Computed values

## cubic rhenium(VI) oxide, N incorporated on the O sublattice, on 1 of 24 sublattice sites
DFT-PBE results
remark: doubtful
average DOS within approximately ±0.4 eV of the Fermi level: 0.216 states/eV per atom

## AgCuS (copper silver sulfide) (No. 63), (100) slab, 7.8 Å thick film
DFT (LDA) results
E_vac − E_VBM: 5.8 eV

## CoAg (11-20) surface (No. 166), 6.7 Å thick film
DFT-PBEsol results
magnetic moment: 0.9 μB/atom

## KLiAgI3 (No. 25), neutral K-on-Ag antisite defect, 24 atoms per supercell
DFT (LDA) results
computed largest spacing between adjacent energy levels near the Fermi level: 2.827 eV
computed highest occupied to lowest unoccupied eigenvalue gap: 2.827 eV